Simulation summary

compound  space group  case  theory  peak τ-scaled power factor σS²/τ at 300 K under the constraint abs(S) ≥ 100 μV K⁻¹ [×10¹⁰ W/(m K² s)]  peak τ-scaled power factor σS²/τ at 600 K under the constraint abs(S) ≥ 100 μV K⁻¹ [×10¹⁰ W/(m K² s)]  peak τ-scaled power factor σS²/τ at 900 K under the constraint abs(S) ≥ 100 μV K⁻¹ [×10¹⁰ W/(m K² s)]
rock salt PbTe  Fm-3m  electrons as charge carriers  HSE06 with spin–orbit coupling  4.8  15  40